At the r²SCAN level, CsNaSrI4 (Imma) shows a ρ of 3.43 g/cm3, an E_hull (compound itself excluded from the hull) of 80 meV per atom and a cohesive energy Ec of 2.94 eV/atom.
According to r²SCAN, Be3Cu4Ni5 (#123) has a ρ of 8.07 g/cm3, an E_hull (compound itself excluded from the hull) of 11 meV per atom, a cohesive energy Ec of 4.41 eV/atom and a total density of states (TDOS) at EF of 0.34 per eV per atom.
According to GGA-PBE, Cu5U (#216) has a ρ of 10.52 g/cm3, an E_hull (compound itself excluded from the hull) of 89 meV per atom, a cohesive energy Ec of 3.89 eV/atom and a total density of states (TDOS) at EF of 1.25 per eV per atom. When it is measured, the density is 10.6 g/cm³.
According to r²SCAN, Pb2Ta (#139) has a ρ of 12.03 g/cm3, a cohesive energy Ec of 3.73 eV/atom and a total density of states (TDOS) at EF of 0.28 per eV per atom.
At the LAK level, AlKMgP2 (#12) shows a ρ of 2.12 g/cm3 and an E_hull (compound itself excluded from the hull) of 33 meV per atom.
According to r²SCAN+rVV10, AgFSrTe (#129) has a ρ of 6.38 g/cm3, an E_hull (compound itself excluded from the hull) of -25 meV per atom and a cohesive energy Ec of 4.30 eV/atom.
According to r²SCAN+rVV10, Sb5Zn6 (#167) has a ρ of 6.46 g/cm3, an E_hull (compound itself excluded from the hull) of 33 meV per atom, a cohesive energy Ec of 2.21 eV/atom and a total density of states (TDOS) at EF of 0.37 per eV per atom.
According to GGA-PBE, Ti5Sb2S3 (R-3m) has a ρ of 5.54 g/cm3, an E_hull (compound itself excluded from the hull) of 101 meV per atom, a cohesive energy Ec of 5.09 eV/atom and a total density of states (TDOS) at EF of 0.74 per eV per atom.
According to r²SCAN+rVV10, Cl2SSe4 (#1) has a ρ of 3.66 g/cm3, an E_hull (compound itself excluded from the hull) of 53 meV per atom and a cohesive energy Ec of 2.50 eV/atom.
According to r²SCAN, Sr2NbMoO6 (I4/m) has a ρ of 5.89 g/cm3, an E_hull (compound itself excluded from the hull) of 2 meV per atom and a cohesive energy Ec of 6.19 eV/atom.
According to r²SCAN+rVV10, CsVTe2 (P4222) has a ρ of 4.76 g/cm3, an E_hull (compound itself excluded from the hull) of 73 meV per atom, a cohesive energy Ec of 3.48 eV/atom and a total density of states (TDOS) at EF of 0.27 per eV per atom.
According to GGA-PBE, Lu2Ag2In (P4/mbm) has a ρ of 9.78 g/cm3, an E_hull (compound itself excluded from the hull) of 12 meV per atom, a cohesive energy Ec of 3.49 eV/atom and a total density of states (TDOS) at EF of 0.67 per eV per atom.